According to DFT-HSE06, MgCd3Te4 (Cm) has a formation energy of -0.71 eV/atom.
According to DFT-HSE06, Y<sub>Ca</sub> in cubic Al<sub>4</sub>CaMg (F-43m) (1 in 8) (remark: doubtful: it includes the strain energy of another functional's geometry) has a substitution energy of -0.85 eV.
At the PET-OMat-S (machine-learned potential) level, V<sub>Nb</sub><sup>×</sup> (site 1 of 3) in triclinic C<sub>2</sub>Nb<sub>5</sub> (P-1) (28-atom cell, C-rich) shows a formation energy of 2.90 eV.
According to DFT-PBEsol, W<sub>In</sub> in NaCl-type InP (6.25% W) has a density of states within about 0.4 eV of the Fermi level of 0.402 states/eV per atom.
According to DFT-r2SCAN, Ti4Ir3 (P-1) has a density of states within about 0.4 eV of the Fermi level of 0.752 states/eV per atom.
According to DFT (LDA), a neutral S vacancy in MgZnS2 (I-42d) (32-atom cell, from the pure elements) (remark: doubtful: it includes the strain energy of another functional's geometry) has a formation energy of 4.35 eV.
At the DFT-HSE06 level, a (11-20) film of YNi2Ga (about 12 Å thick (on the ordered crystal's own axes), with Al for the outermost Ga) shows a density of states within about 0.2 eV of the Fermi level of 0.537 states/eV per atom.
According to HSE12, monoclinic BaHfN<sub>4</sub>W(100) surface (P2<sub>1</sub>/m) (10.8 Å film) has a computed smallest direct gap of 2.672 eV.
At the DFT (LDA) level, Ir<sub>Pt</sub> in tetragonal AuPd<sub>6</sub>Pt (P4/mmm) (1 in 4) shows a density of states within about 0.4 eV of the Fermi level of 1.555 states/eV per atom.
According to DFT-HSE06, alpha2-AlTi<sub>3</sub>(10-11) surface (16.8 Å film) has a surface energy of 2.28 J/m2.
At the rMS-RPBEl level, a (010) slab of monoclinic Hf$_2$CoAu (P2$_1$/m) (8.3 Å film) (remark: doubtful: it includes the strain energy of another functional's geometry) shows a surface energy of 1.97 J/m2.
According to WC, Sc<sub>Cu</sub> in tetragonal Cu<sub>2</sub>O<sub>2</sub>Sr (I4<sub>1</sub>/amd) (1 in 12) (remark: doubtful: it includes the strain energy of another functional's geometry) has a substitution energy of -1.11 eV.
According to HSE06+D3(BJ), triclinic S<sub>7</sub>Se (P1) (remark: doubtful: it includes the strain energy of another functional's geometry) has an energy of mixing from Se and S in the C2221 structure of 10.28 meV/atom.
At the WC level, orthorhombic Ag<sub>4</sub>Pd<sub>3</sub>(100) surface (Immm) (4.2 Å film) shows a surface energy of 1.65 J/m2.
At the r2SCAN+SOC level, tetragonal RuSiY(100) surface (P4/nmm) (14.6 Å film) shows a density of states within about 0.2 eV of the Fermi level of 0.722 states/eV per atom.
According to AM05, v<sub>V</sub><sup>×</sup> in tetragonal Mn<sub>3</sub>TaV<sub>2</sub> (P4/mmm) (24-atom cell) has a density of states within about 0.4 eV of the Fermi level of 0.740 states/eV per atom, a spin polarisation near the Fermi level of -25.12 %, a net spin moment of the cell of 4.284 μB and a largest spin moment on one atom of 1.006 μB.
At the DFT-PBEsol level, hexagonal Ag<sub>2</sub>S<sub>6</sub>SeV<sub>3</sub> (P-62m) (remark: without LO-TO splitting) shows a highest zone-center phonon of 506 cm-1.
According to DFT-PBEsol, tetragonal CaCu<sub>2</sub>P<sub>2</sub> (I4/mmm) has a density of states within about 0.4 eV of the Fermi level of 0.301 states/eV per atom.
At the vdW-DF-cx level, a neutral O vacancy (site 10 of 12) in PbBi3Fe3TiO12 (P1) (40-atom cell) (remark: not the ground state) shows a net spin moment of the cell of 28 μB and a largest spin moment on one atom of 3.885 μB.
At the DFT-HSE06 level, orthorhombic F<sub>5</sub>InTi(010) surface (Imm2) (8.9 Å film) shows an ionization potential of 7.32 eV.
At the r2SCAN+D3(BJ) level, an ultrathin sheet of rhombohedral ordered GaSe<sub>0.5</sub>S<sub>0.5</sub> (R3m) (3 layers) (remark: doubtful) shows an electron affinity of 3.57 eV.
According to DFT-r2SCAN, Al<sub>Sc</sub><sup>×</sup> in hexagonal Al<sub>2</sub>P<sub>3</sub>Sc (P-6m2) (24-atom cell) has a density of states within about 0.4 eV of the Fermi level of 0.190 states/eV per atom.
At the WC level, monoclinic Mg<sub>8</sub>SSe<sub>5</sub>Sn<sub>2</sub>Te<sub>4</sub> (Pm) (remark: doubtful: it includes the strain energy of another functional's geometry) shows an energy of mixing from Mg4SnS3Te2 and Mg4SnSe3Te2 in the R3m structure of 1.199 meV/atom.
According to HSE06+D3, an ultrathin sheet of monoclinic ordered SnS<sub>0.4</sub>Se<sub>1.6</sub> (C2/m) (1 layer) has a cleavage energy of 0.21 J/m2.
At the DFT-r2SCAN level, V<sub>N</sub><sup>×</sup> (next to 3 Ge and 1 Si) in rhombohedral Ge<sub>3</sub>HfN<sub>8</sub>Si<sub>2</sub> (R3m) (28-atom cell, from the pure elements) shows a formation energy of 3.95 eV.
At the DFT-r2SCAN level, an ultrathin sheet of monoclinic GeIn<sub>4</sub>SnTe<sub>8</sub> (C2/m) (1 layer) shows a density of states within about 0.2 eV of the Fermi level of 0.254 states/eV per atom.
According to MACE-MPA-0 (machine-learned potential), orthorhombic Ru<sub>3</sub>Sc<sub>2</sub>Si<sub>3</sub>Ti (Amm2) has a shear modulus (Hill average) of 77.71 GPa, a Young's modulus (Hill average) of 200.6 GPa, a Poisson's ratio (Hill average) of 0.290, a longitudinal speed of sound in a polycrystal of 6.424 km/s, a transverse speed of sound in a polycrystal of 3.491 km/s and an elastic Debye temperature of 468.1 K.
According to DFT-PBEsol, S<sub>As</sub> in monoclinic AsP<sub>3</sub>Si<sub>2</sub>Zn<sub>2</sub> (C2) (1 in 4) has a computed widest gap near the Fermi level of 1.021 eV and a computed gap between filled and empty levels of 0.000 eV.
According to DFT-HSE06, V substituting for Nb in Nb2Ni7 (C2/m) (12.5% V) (remark: doubtful: the cells may differ in a second way, such as a distortion that only some of them made, so their differences needn't come from the stated change) has a density of states within about 0.4 eV of the Fermi level of 0.491 states/eV per atom.
According to SevenNet-l3i5 (machine-learned potential), monoclinic Mo<sub>6</sub>NbW<sub>3</sub> (P2<sub>1</sub>/m) has a lowest optical phonon at the zone centre (negative if imaginary) of 83.01 cm⁻¹.
At the DFT-r2SCAN level, tetragonal CFeLaN(100) surface (P4/nmm) (7.2 Å film) shows a work function of 2.89 eV.
At the r2SCAN+SOC level, Ga<sub>Al</sub> (5-fold site) in tetragonal Al<sub>6</sub>CoLa (P4/mmm) (1 in 24) shows a substitution energy of -0.57 eV.